Relaxed structures from a DFT study of Mg substituting for Co at the coincidence interface of Si-terminated CoSi2(111) with two sheets of graphene

They can include metastable forms and reference structures, such as a clean host or a free molecule. Learned potentials proposed many of the starting structures, and made any amorphous part.

A periodic cell (Co31MgSi64), relaxed in r2SCAN+rVV10:
96
Lattice="10.6141 0 0 0 10.6141 0 0 0 10.6141" pbc="T T T"
Co 2.609 2.651 0.037
Co 7.964 2.651 0.037
Co 10.592 5.281 0.002
Co 2.607 7.91 0.037
Co 7.962 7.91 0.037
Si 1.286 1.302 1.338
Si 3.963 1.298 1.307
Si 6.606 1.29 1.301
Si 9.285 1.306 1.341
Si 1.294 3.968 1.343
Si 3.956 3.973 1.339
Si 6.614 3.974 1.34
Si 9.279 3.963 1.34
Si 1.296 6.594 1.339
Si 3.953 6.59 1.341
Si 6.617 6.585 1.337
Si 9.276 6.598 1.344
Si 1.285 9.259 1.341
Si 3.967 9.266 1.301
Si 6.607 9.27 1.305
Si 9.287 9.255 1.336
Co 5.285 2.59 2.617
Co 5.287 7.971 2.616
Co 2.671 10.587 2.616
Co 7.905 10.588 2.62
Co 10.594 2.625 2.66
Co 2.634 5.281 2.662
Co 7.936 5.28 2.658
Co 10.593 7.937 2.659
Si 1.309 1.289 3.963
Si 3.955 1.303 3.977
Si 6.615 1.306 3.979
Si 9.265 1.288 3.96
Si 6.602 3.948 3.959
Si 1.292 3.965 3.966
Si 3.971 3.953 3.964
Si 9.28 3.971 3.968
Si 1.289 6.596 3.969
Si 3.974 6.609 3.959
Si 6.601 6.612 3.963
Si 9.281 6.589 3.964
Si 1.311 9.271 3.959
Si 3.954 9.257 3.979
Si 6.618 9.255 3.975
Si 9.263 9.274 3.963
Co 2.6 2.661 5.273
Co 7.972 2.659 5.271
Co 5.288 5.281 5.309
Co 10.594 5.28 5.308
Co 2.602 7.901 5.271
Co 7.973 7.902 5.27
Co 5.285 10.588 5.346
Co 10.593 10.587 5.309
Si 3.861 1.4 6.53
Si 6.711 1.395 6.524
Si 3.865 9.162 6.525
Si 6.71 9.165 6.527
Si 1.307 1.294 6.636
Si 9.264 1.295 6.641
Si 1.297 3.966 6.637
Si 3.966 3.952 6.636
Si 6.605 3.953 6.641
Si 9.276 3.958 6.631
Si 1.299 6.597 6.633
Si 3.965 6.609 6.64
Si 6.608 6.608 6.636
Si 9.274 6.601 6.635
Si 1.307 9.266 6.64
Si 9.265 9.266 6.637
Co 5.286 2.562 7.999
Co 10.593 2.622 7.956
Co 2.639 5.281 7.957
Co 7.935 5.28 7.954
Co 10.592 7.939 7.956
Co 5.287 8 7.999
Co 2.695 10.588 7.995
Mg 5.286 10.588 7.97
Co 7.873 10.588 8
Si 1.284 1.311 9.289
Si 9.287 1.307 9.284
Si 1.3 3.959 9.286
Si 3.949 3.975 9.289
Si 6.623 3.973 9.285
Si 9.271 3.962 9.29
Si 1.298 6.602 9.29
Si 3.952 6.588 9.285
Si 6.621 6.586 9.288
Si 9.273 6.599 9.287
Si 1.286 9.25 9.284
Si 9.287 9.253 9.289
Si 3.838 1.417 9.368
Si 6.731 1.422 9.372
Si 3.839 9.147 9.374
Si 6.735 9.137 9.364
Co 5.285 5.281 10.609
Co 10.593 10.588 10.609

A periodic cell (Co31MgSi64), relaxed in r2SCAN+rVV10:
96
Lattice="10.6141 0 0 0 10.6141 0 0 0 10.6141" pbc="T T T"
Si 1.301 1.334 1.328
Si 9.319 1.338 1.333
Si 1.323 3.992 1.327
Si 3.978 4.013 1.328
Si 6.64 4.013 1.332
Si 9.298 3.989 1.324
Si 1.324 6.629 1.323
Si 3.977 6.608 1.332
Si 6.643 6.608 1.327
Si 9.297 6.631 1.328
Si 1.299 9.287 1.333
Si 9.32 9.283 1.328
Si 3.845 1.472 1.469
Si 6.773 1.461 1.463
Si 3.846 9.149 1.464
Si 6.773 9.159 1.466
Co 2.65 0.003 2.658
Co 7.976 0.004 2.664
Co 0.004 2.665 2.656
Co 5.31 2.666 2.66
Co 2.649 5.311 2.657
Co 7.968 5.31 2.654
Co 0.003 7.957 2.656
Co 5.311 7.955 2.66
Si 1.321 1.335 3.986
Si 3.978 1.335 4.007
Si 6.642 1.339 4.009
Si 9.301 1.334 3.985
Si 1.328 3.984 3.979
Si 3.979 3.994 3.988
Si 6.641 3.99 3.983
Si 9.292 3.99 3.982
Si 1.325 6.636 3.983
Si 3.982 6.627 3.982
Si 6.64 6.63 3.988
Si 9.294 6.63 3.978
Si 1.324 9.286 3.983
Si 3.977 9.286 4.01
Si 6.644 9.282 4.006
Si 9.299 9.288 3.988
Co 0.003 0.003 5.304
Co 5.31 0.003 5.304
Co 2.649 2.664 5.305
Co 7.97 2.665 5.305
Co 0.003 5.31 5.304
Co 5.31 5.31 5.304
Co 2.651 7.956 5.304
Co 7.971 7.956 5.304
Si 1.321 1.332 6.621
Si 3.976 1.338 6.602
Si 6.644 1.334 6.599
Si 9.296 1.335 6.626
Si 1.326 3.99 6.631
Si 3.981 3.991 6.621
Si 6.638 3.993 6.626
Si 9.295 3.984 6.626
Si 1.328 6.631 6.627
Si 3.98 6.63 6.626
Si 6.641 6.627 6.621
Si 9.292 6.636 6.629
Si 1.319 9.287 6.624
Si 3.979 9.282 6.599
Si 6.643 9.286 6.601
Si 9.299 9.286 6.623
Co 2.644 0.002 7.944
Co 5.31 2.666 7.949
Co 5.311 7.954 7.949
Co 7.97 0.004 7.952
Co 0.003 2.664 7.952
Co 2.652 5.31 7.954
Co 7.971 5.31 7.952
Co 0.003 7.955 7.953
Si 3.844 1.465 9.139
Si 6.775 1.472 9.144
Si 6.776 9.148 9.14
Si 3.844 9.157 9.143
Si 1.299 1.337 9.281
Si 9.321 1.333 9.276
Si 1.323 3.989 9.281
Si 3.977 4.014 9.282
Si 6.644 4.013 9.277
Si 9.296 3.992 9.286
Si 1.322 6.631 9.285
Si 3.98 6.607 9.277
Si 6.642 6.607 9.281
Si 9.298 6.628 9.282
Si 1.301 9.282 9.276
Si 9.32 9.287 9.281
Co 0.003 0.003 10.612
Mg 5.308 0.004 10.609
Co 2.651 2.662 10.612
Co 7.969 2.662 10.612
Co 0.003 5.31 10.612
Co 5.31 5.31 10.612
Co 2.652 7.958 10.611
Co 7.969 7.959 10.612

A periodic cell (C84Co35MgSi72), relaxed in r2SCAN+rVV10 with the first 69 atoms held:
192
Lattice="5.6295 9.7506 0 -11.259 0 0 0 0 20.6422" pbc="T T T"
C -9.938 0.454 15.361
C -2.432 0.453 15.366
C -4.844 0.918 15.366
C -1.091 0.918 15.361
C -7.257 1.382 15.364
C -3.504 1.382 15.369
C -9.669 1.847 15.358
C -5.916 1.847 15.364
C -8.33 2.31 15.364
C -0.823 2.311 15.358
C -3.235 2.775 15.366
C 0.517 2.775 15.361
C -5.648 3.239 15.358
C -1.894 3.239 15.364
C -8.061 3.704 15.366
C -4.308 3.704 15.361
C -6.72 4.168 15.361
C 0.786 4.169 15.366
C -1.627 4.632 15.364
C 2.126 4.632 15.369
C -4.04 5.097 15.358
C -0.287 5.098 15.364
C -6.452 5.561 15.358
C -2.7 5.56 15.364
C -5.112 6.025 15.361
C 2.394 6.025 15.366
C -0.019 6.489 15.358
C 3.735 6.489 15.364
C -2.432 6.954 15.366
C 1.321 6.954 15.361
C -4.844 7.419 15.366
C -1.091 7.419 15.361
C -3.504 7.883 15.369
C 4.002 7.883 15.364
C -5.916 8.348 15.364
C 1.59 8.347 15.358
C -0.823 8.812 15.358
C 2.929 8.811 15.364
C -3.236 9.276 15.366
C 0.517 9.275 15.361
C -1.895 9.74 15.364
C 5.611 9.74 15.358
Si -9.134 0.296 18.769
Si -5.378 0.299 18.769
Si -1.629 0.3 18.769
Si -3.504 3.547 18.769
Si 0.252 3.55 18.769
Si -7.258 3.551 18.769
Si -5.378 6.8 18.769
Si -1.629 6.801 18.769
Si 2.125 6.797 18.769
Co -9.133 2.464 19.424
Co -5.382 2.466 19.424
Co -1.626 2.467 19.424
Co -7.255 5.717 19.424
Co -3.503 5.714 19.424
Co 0.248 5.716 19.424
Co -5.382 8.966 19.424
Co -1.626 8.968 19.424
Co 2.126 8.964 19.424
Si -7.257 1.382 20.189
Si -3.504 1.382 20.186
Si 0.249 1.382 20.189
Si -5.38 4.632 20.189
Si -1.627 4.632 20.189
Si 2.126 4.632 20.186
Si -3.504 7.883 20.186
Si 0.249 7.883 20.189
Si 4.002 7.883 20.189
Si -9.134 2.469 1.065
Si -5.383 2.467 1.067
Si -1.625 2.468 1.066
Si -7.258 5.716 1.065
Si -3.501 5.718 1.067
Si 0.248 5.718 1.064
Si -5.38 8.966 1.064
Si -1.628 8.963 1.067
Si 2.126 8.963 1.066
Co -7.262 1.378 1.844
Co -3.502 1.382 1.836
Co 0.254 1.386 1.833
Co -5.378 4.64 1.843
Co -1.625 4.632 1.84
Co 2.123 4.636 1.839
Co -3.505 7.884 1.838
Co 0.25 7.883 1.84
Co 4.003 7.879 1.834
Si -9.135 0.299 2.59
Si -5.38 0.301 2.574
Si -1.625 0.299 2.568
Si 0.251 3.549 2.583
Si -7.256 3.551 2.556
Si -3.503 3.55 2.575
Si -5.38 6.803 2.592
Si -1.628 6.801 2.578
Si 2.127 6.802 2.584
Si -7.279 1.364 4.144
Si -3.504 1.375 4.132
Si 0.244 1.383 4.116
Si -5.382 4.648 4.144
Si -1.632 4.63 4.137
Si 2.105 4.636 4.139
Si -3.503 7.874 4.123
Si 0.241 7.874 4.136
Si 3.991 7.873 4.116
Co -7.27 3.549 4.839
Co -9.163 0.279 4.901
Co -5.385 0.29 4.871
Co -1.622 0.287 4.858
Co -3.506 3.546 4.873
Co 0.235 3.542 4.892
Co -5.385 6.823 4.904
Co -1.633 6.793 4.881
Co 2.117 6.802 4.894
Si -9.132 2.468 5.626
Si -5.395 2.466 5.611
Si -1.642 2.466 5.646
Si -7.265 5.702 5.63
Si -3.507 5.705 5.642
Si 0.241 5.711 5.65
Si -1.626 8.962 5.638
Si 2.11 8.966 5.647
Si -5.389 8.964 5.671
Si -1.61 0.279 7.073
Si -7.28 3.557 7.136
Si -9.17 0.268 7.177
Si -5.383 0.28 7.167
Si -3.495 3.55 7.167
Si 0.233 3.545 7.191
Si -5.381 6.838 7.181
Si -1.621 6.788 7.176
Si 2.116 6.806 7.193
Co -9.128 2.435 7.909
Co -5.414 2.477 7.881
Co -7.236 5.718 7.914
Co -3.537 5.725 7.935
Co 0.246 5.709 7.929
Co -1.658 8.977 7.931
Co -1.632 2.386 7.964
Co 2.184 8.999 7.966
Si -7.236 1.401 8.546
Si -3.621 1.443 8.543
Si -5.394 4.592 8.542
Si 0.306 1.43 8.573
Si -1.649 4.614 8.569
Si 2.142 4.615 8.553
Si -3.436 7.837 8.593
Si 3.982 7.805 8.585
Si 0.247 7.898 8.564
Mg -1.671 0.344 9.909
C -6.258 0.396 12.043
C -8.669 0.862 12.049
C -7.329 1.327 12.03
C -7.061 2.72 12.029
C -5.721 3.183 12.039
C 1.787 3.184 12.048
C -8.133 3.648 12.032
C -3.041 4.114 12.05
C 0.714 4.113 12.048
C -5.452 4.576 12.041
C -1.7 4.577 12.044
C -7.864 5.04 12.043
C -4.113 5.042 12.042
C 0.981 5.505 12.041
C -1.431 5.97 12.033
C -3.843 6.433 12.043
C -0.091 6.432 12.043
C -2.503 6.898 12.036
C -2.234 8.291 12.04
C -0.895 8.755 12.047
C -4.92 0.862 12.069
C 0.182 1.33 12.124
C -9.738 1.793 12.073
C -2.236 1.798 12.127
C -4.65 2.255 12.062
C -0.892 2.26 12.12
C -3.312 2.724 12.077
C -0.626 3.651 12.066
C -6.525 5.503 12.052
C 2.322 5.967 12.052
C -6.255 6.894 12.078
C -4.915 7.361 12.067
C 2.589 7.359 12.088
C 0.176 7.825 12.055
C 3.93 7.817 12.113
C 1.515 8.288 12.089
C -4.643 8.753 12.084
C -3.305 9.22 12.055
C 1.777 9.681 12.109
C 5.546 9.684 12.136
C -2.51 0.398 12.156
C 4.201 9.213 12.156

A periodic cell (C84Co35MgSi72), relaxed in r2SCAN+rVV10 with the first 69 atoms held:
192
Lattice="5.6295 9.7506 0 -11.259 0 0 0 0 20.6422" pbc="T T T"
C -9.938 0.454 15.361
C -2.432 0.453 15.366
C -4.844 0.918 15.366
C -1.091 0.918 15.361
C -7.257 1.382 15.364
C -3.504 1.382 15.369
C -9.669 1.847 15.358
C -5.916 1.847 15.364
C -8.33 2.31 15.364
C -0.823 2.311 15.358
C -3.235 2.775 15.366
C 0.517 2.775 15.361
C -5.648 3.239 15.358
C -1.894 3.239 15.364
C -8.061 3.704 15.366
C -4.308 3.704 15.361
C -6.72 4.168 15.361
C 0.786 4.169 15.366
C -1.627 4.632 15.364
C 2.126 4.632 15.369
C -4.04 5.097 15.358
C -0.287 5.098 15.364
C -6.452 5.561 15.358
C -2.7 5.56 15.364
C -5.112 6.025 15.361
C 2.394 6.025 15.366
C -0.019 6.489 15.358
C 3.735 6.489 15.364
C -2.432 6.954 15.366
C 1.321 6.954 15.361
C -4.844 7.419 15.366
C -1.091 7.419 15.361
C -3.504 7.883 15.369
C 4.002 7.883 15.364
C -5.916 8.348 15.364
C 1.59 8.347 15.358
C -0.823 8.812 15.358
C 2.929 8.811 15.364
C -3.236 9.276 15.366
C 0.517 9.275 15.361
C -1.895 9.74 15.364
C 5.611 9.74 15.358
Si -9.134 0.296 18.769
Si -5.378 0.299 18.769
Si -1.629 0.3 18.769
Si -3.504 3.547 18.769
Si 0.252 3.55 18.769
Si -7.258 3.551 18.769
Si -5.378 6.8 18.769
Si -1.629 6.801 18.769
Si 2.125 6.797 18.769
Co -9.133 2.464 19.424
Co -5.382 2.466 19.424
Co -1.626 2.467 19.424
Co -7.255 5.717 19.424
Co -3.503 5.714 19.424
Co 0.248 5.716 19.424
Co -5.382 8.966 19.424
Co -1.626 8.968 19.424
Co 2.126 8.964 19.424
Si -7.257 1.382 20.189
Si -3.504 1.382 20.186
Si 0.249 1.382 20.189
Si -5.38 4.632 20.189
Si -1.627 4.632 20.189
Si 2.126 4.632 20.186
Si -3.504 7.883 20.186
Si 0.249 7.883 20.189
Si 4.002 7.883 20.189
Si -9.139 2.463 1.065
Si -5.383 2.461 1.067
Si -1.626 2.463 1.065
Si -7.26 5.714 1.065
Si -3.503 5.713 1.066
Si 0.247 5.712 1.064
Si -5.383 8.962 1.066
Si -1.63 8.959 1.065
Si 2.124 8.959 1.065
Co -7.264 1.375 1.842
Co -3.5 1.376 1.84
Co 0.248 1.38 1.838
Co -5.381 4.634 1.842
Co -1.626 4.629 1.839
Co 2.123 4.63 1.837
Co -3.505 7.878 1.836
Co 0.247 7.877 1.839
Co 4 7.878 1.838
Si -9.138 0.293 2.585
Si -5.381 0.296 2.562
Si -1.627 0.294 2.587
Si -7.258 3.545 2.563
Si -3.505 3.545 2.565
Si 0.248 3.545 2.58
Si -5.382 6.797 2.588
Si -1.63 6.796 2.579
Si 2.124 6.796 2.579
Si -7.285 1.356 4.141
Si -3.497 1.357 4.14
Si 0.238 1.369 4.122
Si -5.391 4.636 4.142
Si -1.634 4.618 4.135
Si 2.11 4.618 4.133
Si -3.512 7.865 4.12
Si 0.238 7.861 4.134
Si 3.989 7.865 4.122
Co -9.169 0.269 4.892
Co -5.391 0.281 4.852
Co -1.615 0.268 4.895
Co -7.27 3.533 4.854
Co -3.513 3.533 4.857
Co 0.237 3.53 4.887
Co -5.391 6.809 4.896
Co -1.641 6.782 4.887
Co 2.116 6.783 4.886
Si -5.392 2.449 5.618
Si -9.135 2.452 5.629
Si -1.649 2.452 5.632
Si -7.267 5.688 5.63
Si -3.516 5.688 5.632
Si 0.237 5.698 5.637
Si -1.63 8.955 5.627
Si 2.105 8.955 5.628
Si -5.391 8.949 5.697
Si -9.171 0.263 7.167
Si -5.393 0.272 7.152
Si -1.615 0.262 7.168
Si -7.275 3.531 7.152
Si -3.508 3.532 7.155
Si 0.237 3.541 7.178
Si -5.393 6.809 7.17
Si -1.627 6.771 7.176
Si 2.1 6.771 7.175
Co -9.14 2.412 7.912
Co -5.393 2.445 7.896
Co -1.644 2.41 7.917
Co -7.24 5.703 7.913
Co -3.547 5.706 7.916
Co 0.236 5.694 7.92
Co -1.664 8.967 7.91
Co 2.136 8.966 7.911
Si -7.23 1.385 8.544
Si -3.557 1.384 8.539
Si -5.394 4.565 8.537
Si 2.131 4.599 8.549
Si 0.235 7.885 8.547
Si 0.24 1.474 8.601
Si -1.659 4.6 8.556
Si -3.41 7.804 8.6
Si 3.882 7.8 8.596
Mg -5.407 8.925 9.889
C -3.811 0.001 12.048
C -6.222 0.466 12.034
C -4.883 0.93 12.029
C -7.293 1.396 12.04
C -4.614 2.323 12.028
C -7.026 2.789 12.033
C -3.274 2.787 12.034
C -5.686 3.251 12.032
C -8.098 3.716 12.038
C -0.593 3.717 12.045
C -3.005 4.18 12.034
C 0.747 4.18 12.041
C -1.665 4.645 12.03
C -7.831 5.108 12.047
C 1.015 5.573 12.032
C -1.396 6.038 12.034
C 2.355 6.036 12.045
C -0.056 6.502 12.033
C 0.212 7.894 12.038
C 1.552 8.359 12.05
C -0.859 8.824 12.045
C -2.474 0.468 12.076
C -8.633 0.933 12.084
C 0.212 1.404 12.124
C -9.706 1.862 12.095
C -2.202 1.86 12.063
C -0.863 2.327 12.082
C 1.82 3.253 12.053
C -5.418 4.643 12.051
C -4.077 5.107 12.054
C -6.491 5.569 12.069
C -3.806 6.497 12.08
C -6.225 6.96 12.112
C -2.468 6.966 12.061
C -4.881 7.422 12.126
C 2.621 7.429 12.065
C 3.96 7.891 12.112
C -2.197 8.359 12.071
C -3.265 9.291 12.109
C 4.226 9.288 12.126
C -0.06 0.008 12.165
C -4.608 8.822 12.158

A periodic cell (C84Co36Si72), relaxed in r2SCAN+rVV10 with the first 69 atoms held:
192
Lattice="5.6295 9.7506 0 -11.259 0 0 0 0 20.6422" pbc="T T T"
C -9.938 0.454 15.361
C -2.432 0.453 15.366
C -4.844 0.918 15.366
C -1.091 0.918 15.361
C -7.257 1.382 15.364
C -3.504 1.382 15.369
C -9.669 1.847 15.358
C -5.916 1.847 15.364
C -8.33 2.31 15.364
C -0.823 2.311 15.358
C -3.235 2.775 15.366
C 0.517 2.775 15.361
C -5.648 3.239 15.358
C -1.894 3.239 15.364
C -8.061 3.704 15.366
C -4.308 3.704 15.361
C -6.72 4.168 15.361
C 0.786 4.169 15.366
C -1.627 4.632 15.364
C 2.126 4.632 15.369
C -4.04 5.097 15.358
C -0.287 5.098 15.364
C -6.452 5.561 15.358
C -2.7 5.56 15.364
C -5.112 6.025 15.361
C 2.394 6.025 15.366
C -0.019 6.489 15.358
C 3.735 6.489 15.364
C -2.432 6.954 15.366
C 1.321 6.954 15.361
C -4.844 7.419 15.366
C -1.091 7.419 15.361
C -3.504 7.883 15.369
C 4.002 7.883 15.364
C -5.916 8.348 15.364
C 1.59 8.347 15.358
C -0.823 8.812 15.358
C 2.929 8.811 15.364
C -3.236 9.276 15.366
C 0.517 9.275 15.361
C -1.895 9.74 15.364
C 5.611 9.74 15.358
Si -9.134 0.296 18.769
Si -5.378 0.299 18.769
Si -1.629 0.3 18.769
Si -3.504 3.547 18.769
Si 0.252 3.55 18.769
Si -7.258 3.551 18.769
Si -5.378 6.8 18.769
Si -1.629 6.801 18.769
Si 2.125 6.797 18.769
Co -9.133 2.464 19.424
Co -5.382 2.466 19.424
Co -1.626 2.467 19.424
Co -7.255 5.717 19.424
Co -3.503 5.714 19.424
Co 0.248 5.716 19.424
Co -5.382 8.966 19.424
Co -1.626 8.968 19.424
Co 2.126 8.964 19.424
Si -7.257 1.382 20.189
Si -3.504 1.382 20.186
Si 0.249 1.382 20.189
Si -5.38 4.632 20.189
Si -1.627 4.632 20.189
Si 2.126 4.632 20.186
Si -3.504 7.883 20.186
Si 0.249 7.883 20.189
Si 4.002 7.883 20.189
Si -9.141 2.462 1.068
Si -5.386 2.462 1.071
Si -1.632 2.462 1.066
Si -7.262 5.714 1.068
Si -3.51 5.713 1.067
Si 0.245 5.712 1.066
Si -5.389 8.965 1.063
Si -1.634 8.963 1.067
Si 2.12 8.962 1.066
Co -3.504 1.376 1.845
Co 0.239 1.379 1.84
Co -1.632 4.628 1.843
Co 2.12 4.629 1.846
Co -3.512 7.88 1.841
Co 0.244 7.879 1.843
Co 3.995 7.882 1.839
Co -7.266 1.378 1.85
Co -5.386 4.631 1.851
Si -9.144 0.295 2.587
Si -5.384 0.296 2.574
Si -1.634 0.294 2.597
Si -7.264 3.545 2.592
Si -3.509 3.542 2.576
Si 0.242 3.544 2.581
Si -5.389 6.798 2.586
Si -1.635 6.797 2.571
Si 2.12 6.798 2.578
Si -3.506 1.358 4.143
Si 0.233 1.375 4.122
Si -1.651 4.621 4.141
Si 2.099 4.621 4.148
Si -3.528 7.872 4.131
Si 0.223 7.87 4.139
Si 3.978 7.862 4.121
Si -7.291 1.373 4.153
Si -5.41 4.628 4.154
Co -9.17 0.283 4.895
Co -5.402 0.293 4.872
Co -1.61 0.262 4.915
Co -7.287 3.54 4.897
Co -3.53 3.53 4.875
Co 0.223 3.529 4.888
Co -5.407 6.8 4.896
Co -1.656 6.788 4.87
Co 2.106 6.792 4.884
Si -3.53 5.69 5.644
Si 0.227 5.701 5.64
Si -1.642 8.961 5.642
Si -9.158 2.459 5.66
Si -5.405 2.454 5.658
Si -1.658 2.48 5.657
Si -7.287 5.7 5.657
Si -5.375 8.937 5.679
Si 2.073 8.945 5.652
Si -1.73 0.324 7.084
Si -9.197 0.268 7.175
Si -5.428 0.283 7.177
Si -7.313 3.547 7.199
Si -3.538 3.55 7.179
Si 0.195 3.537 7.192
Si -5.413 6.82 7.173
Si -1.654 6.783 7.164
Si 2.08 6.803 7.186
Co -3.579 5.728 7.936
Co 0.218 5.701 7.91
Co -1.704 8.976 7.933
Co 2.069 8.963 7.943
Co -9.207 2.394 7.961
Co -5.416 2.454 7.954
Co -1.682 2.461 7.951
Co -7.262 5.761 7.957
Si -7.272 1.389 8.582
Si -5.424 4.593 8.575
Si -1.679 4.644 8.57
Si 2.099 4.612 8.568
Si -3.454 7.822 8.591
Si 0.183 7.873 8.562
Si -3.568 1.383 8.68
Si 3.881 7.825 8.747
Si 0.206 1.456 8.755
Co -1.605 0.243 9.228
C -11.206 0.03 12.018
C -3.707 0.027 11.996
C -6.117 0.491 12.006
C -2.365 0.495 11.973
C -8.53 0.957 12.024
C -4.778 0.956 12.001
C -7.19 1.421 12.009
C 0.319 1.423 12.046
C -9.601 1.887 12.042
C -2.095 1.89 12.009
C -4.509 2.35 12.002
C -0.755 2.352 12.037
C -6.921 2.815 12.011
C -3.168 2.816 12.009
C -9.333 3.279 12.033
C -5.581 3.278 12.011
C -7.993 3.743 12.02
C -0.487 3.744 12.028
C -2.901 4.209 12.012
C 0.853 4.207 12.029
C -5.313 4.671 12.013
C -1.56 4.673 12.014
C -7.725 5.136 12.019
C -3.973 5.136 12.013
C -6.386 5.599 12.017
C 1.121 5.6 12.021
C -1.292 6.065 12.012
C 2.461 6.064 12.018
C -3.704 6.529 12.011
C 0.048 6.528 12.018
C -6.117 6.991 12.011
C -2.364 6.994 12.011
C -4.777 7.457 12.008
C 2.729 7.457 12.01
C 0.316 7.922 12.014
C 4.069 7.918 12.002
C -2.096 8.386 12.015
C 1.657 8.386 12.008
C -4.508 8.851 12.018
C -0.756 8.85 12.014
C -3.167 9.315 12.021
C 4.341 9.315 11.973

A slab (C84Co35MgSi72), relaxed in r2SCAN+rVV10 with the first 69 atoms held:
192
Lattice="5.6295 9.7506 0 -11.259 0 0 0 0 30.24" pbc="T T F"
C -9.938 0.454 9.83
C -2.432 0.453 9.834
C -4.844 0.918 9.834
C -1.091 0.918 9.83
C -7.257 1.382 9.833
C -3.504 1.382 9.837
C -9.669 1.847 9.827
C -5.916 1.847 9.832
C -8.33 2.31 9.832
C -0.823 2.311 9.827
C -3.235 2.775 9.834
C 0.517 2.775 9.83
C -5.648 3.239 9.827
C -1.894 3.239 9.832
C -8.061 3.704 9.834
C -4.308 3.704 9.83
C -6.72 4.168 9.83
C 0.786 4.169 9.834
C -1.627 4.632 9.833
C 2.126 4.632 9.837
C -4.04 5.097 9.827
C -0.287 5.098 9.832
C -6.452 5.561 9.827
C -2.7 5.56 9.832
C -5.112 6.025 9.83
C 2.394 6.025 9.834
C -0.019 6.489 9.827
C 3.735 6.489 9.832
C -2.432 6.954 9.834
C 1.321 6.954 9.83
C -4.844 7.419 9.834
C -1.091 7.419 9.83
C -3.504 7.883 9.837
C 4.002 7.883 9.833
C -5.916 8.348 9.832
C 1.59 8.347 9.827
C -0.823 8.812 9.827
C 2.929 8.811 9.832
C -3.236 9.276 9.834
C 0.517 9.275 9.83
C -1.895 9.74 9.832
C 5.611 9.74 9.827
Si -9.134 0.296 13.237
Si -5.378 0.299 13.237
Si -1.629 0.3 13.237
Si -3.504 3.547 13.237
Si 0.252 3.55 13.237
Si -7.258 3.551 13.237
Si -5.378 6.8 13.237
Si -1.629 6.801 13.237
Si 2.125 6.797 13.237
Co -9.133 2.464 13.892
Co -5.382 2.466 13.892
Co -1.626 2.467 13.892
Co -7.255 5.717 13.892
Co -3.503 5.714 13.892
Co 0.248 5.716 13.892
Co -5.382 8.966 13.892
Co -1.626 8.968 13.892
Co 2.126 8.964 13.892
Si -7.257 1.382 14.658
Si -3.504 1.382 14.655
Si 0.249 1.382 14.657
Si -5.38 4.632 14.657
Si -1.627 4.632 14.658
Si 2.126 4.632 14.655
Si -3.504 7.883 14.655
Si 0.249 7.883 14.657
Si 4.002 7.883 14.658
C -6.206 0.446 6.461
C -2.453 0.446 6.461
C -8.618 0.91 6.461
C -4.865 0.91 6.461
C -7.278 1.375 6.461
C 0.228 1.375 6.46
C -9.691 1.839 6.461
C -2.184 1.839 6.461
C -4.597 2.303 6.46
C -0.844 2.303 6.461
C -7.01 2.768 6.461
C -3.257 2.767 6.461
C -5.67 3.232 6.461
C 1.837 3.232 6.461
C -8.082 3.696 6.461
C -0.576 3.696 6.461
C -2.989 4.16 6.461
C 0.764 4.16 6.461
C -5.401 4.625 6.46
C -1.648 4.625 6.461
C -7.814 5.089 6.461
C -4.061 5.089 6.46
C -6.474 5.553 6.461
C 1.032 5.553 6.461
C -1.38 6.018 6.461
C 2.373 6.018 6.461
C -3.793 6.482 6.46
C -0.04 6.482 6.46
C -6.206 6.946 6.461
C -2.453 6.946 6.461
C -4.865 7.411 6.461
C 2.641 7.411 6.461
C 0.228 7.875 6.46
C 3.981 7.875 6.461
C -2.185 8.339 6.46
C 1.568 8.339 6.461
C -4.597 8.804 6.46
C -0.844 8.804 6.46
C -3.257 9.268 6.461
C 4.249 9.268 6.461
C 1.837 9.732 6.461
C 5.59 9.732 6.46
Si -9.139 2.464 16.178
Si -5.382 2.464 16.182
Si -1.624 2.464 16.178
Si -7.259 5.719 16.178
Si -3.503 5.718 16.178
Si 0.248 5.715 16.176
Si -5.382 8.965 16.175
Si -1.632 8.961 16.178
Si 2.127 8.96 16.178
Co -7.265 1.377 16.961
Co -3.497 1.377 16.958
Co 0.248 1.38 16.954
Co -5.381 4.639 16.959
Co -1.625 4.632 16.954
Co 2.123 4.633 16.952
Co -3.506 7.882 16.952
Co 0.248 7.879 16.953
Co 4.002 7.882 16.954
Si -9.139 0.295 17.718
Si -5.38 0.298 17.681
Si -1.625 0.296 17.719
Si -7.258 3.548 17.681
Si -3.504 3.548 17.682
Si 0.249 3.546 17.698
Si -5.381 6.802 17.72
Si -1.63 6.8 17.698
Si 2.126 6.8 17.698
Si 0.24 1.373 19.238
Si -3.514 7.874 19.237
Si 3.994 7.873 19.238
Si -7.287 1.361 19.263
Si -3.492 1.362 19.262
Si -5.39 4.647 19.263
Si -1.631 4.626 19.252
Si 2.111 4.626 19.25
Si 0.24 7.867 19.251
Co -9.169 0.275 20.033
Co -5.389 0.285 19.974
Co -1.611 0.275 20.035
Co -7.271 3.543 19.975
Co -3.509 3.542 19.976
Co 0.239 3.535 20.008
Co -5.389 6.82 20.037
Co -1.642 6.792 20.009
Co 2.12 6.792 20.009
Si -5.39 2.456 20.732
Si -9.134 2.459 20.759
Si -1.645 2.459 20.76
Si -7.264 5.698 20.76
Si -3.515 5.697 20.761
Si 0.239 5.706 20.753
Si -5.389 8.957 20.816
Si -1.63 8.963 20.758
Si 2.11 8.963 20.759
Si -9.18 0.267 22.317
Si -5.39 0.276 22.275
Si -1.601 0.266 22.317
Si -7.276 3.544 22.275
Si -3.503 3.544 22.276
Si 0.24 3.551 22.299
Si -5.391 6.831 22.319
Si -1.627 6.782 22.299
Si 2.106 6.782 22.299
Co -9.14 2.423 23.046
Co -1.64 2.422 23.047
Co -5.39 2.454 23.005
Co -7.239 5.716 23.047
Co -3.543 5.717 23.048
Co 0.239 5.704 23.032
Co -1.662 8.973 23.044
Co 2.141 8.973 23.045
Si -7.223 1.397 23.66
Si -3.559 1.397 23.66
Si -5.391 4.569 23.66
Si -1.654 4.612 23.678
Si 2.131 4.611 23.678
Si 0.239 7.89 23.676
Si 0.24 1.523 23.789
Si -3.385 7.798 23.785
Si 3.864 7.797 23.785
Mg -5.391 8.955 25.008
